At the r2SCAN molecular dynamics level, one impact of a neutral 5 eV H atom on one-layer-thick 2D WSe2 (impacting along the normal, in-plane distances 0.51 Å from the uppermost Se and 1.48 Å from W 1.7 Å below the top, at 0 K) (remark: not checked against measurements; one trajectory, not a mean) shows a θ_out of reflected H w.r.t. the surface normal of 69 degrees and an angle through which the reflected H projectile is deflected from its original direction of 111 degrees.